crystal; symmetry; case; functional; remark; log10 of the vacancies per host atom needed to trap half of the C (100 °C); log10 of the vacancies per host atom needed to trap half of the C (400 °C); log10 of the vacancies per host atom needed to trap half of the C (800 °C)
ZrSi2; Cmcm; C trapped at a vacancy of Zr; RPBE on rescaled r2SCAN geometries; not checked against measurements; -15.7; -9.0; -5.9